At the DFT (LDA) level, wurtzite GaN with Nd on 33.3% of the cation sites (stress-free, one quasi-random Ga32Nd16N48 cell) (remark: not checked against measurements) shows an electromechanical coupling coefficient k_t² of 5.5 %.

At the DFT (LDA) level, wurtzite ZnS alloyed with Mg at 16.7% of the cation sites (fully relaxed, single Zn₄₀Mg₈S₄₈ SQS) (remark: not checked against measurements) shows an electromechanical coupling coefficient k_t² of 0.8 %.